| formula | case | theory | remark | complexation free energy at 25 °C (reactant complex minus separated reactants) [kJ mol⁻¹] | Gibbs free energy change from the isolated reactants to the first transition state, where the silicon–fluorine bond forms and the silicon–silicon bond breaks, at 25 °C [kJ mol⁻¹] | G_rel of the intermediate after bond scission and attachment of a new group to the center (25 °C, reference: separated reactants) [kJ mol⁻¹] | Gibbs energy change from the separated reactants to transition state 2 (formation of the Si–O bond accompanied by hydrogen transfer) at 25 °C [kJ mol⁻¹] | relative Gibbs energy of the post-reaction complex (25 °C, separated reactants as zero) [kJ mol⁻¹] |
|---|---|---|---|---|---|---|---|---|
| the aqueous cleavage of the Si-Si bond of SiH2-Si on an edge of a ten-atom cage cut from silicon and capped with H, as on a (100) face (a cluster model of silicon) by F⁻ | 3 further explicit waters, etchant at 1 mol/L, direct path with no adduct | PBE0-D3(BJ)/SMD//B3LYP-D4 | this method missed its lab check | 33.1 | 97.1 | 79.7 | 104.0 | 7.9 |